formula & symmetry & system & method & remark & hafnium-177 hyperfine interaction tensor eigenvalue closest to zero [MHz] & intermediate-magnitude principal value of the ¹⁷⁷Hf hyperfine tensor [MHz] & ¹⁷⁷Hf HFC principal value Aii (greatest in magnitude) [MHz] \\
\hline
monoclinic HfO2 & P21/c & Mg on Hf's site next to interstitial H, charge 0, spin 1/2, about C1 symmetry, nucleus: Hf with 7 O at 2.06 to 2.17 Å, 2.06 Å from the atom with the most spin & hybrid DFT (HSE06) & this charge is never the stable one; the isotropic part lacks core polarization & -21.8 & -23.9 & -24.2 \\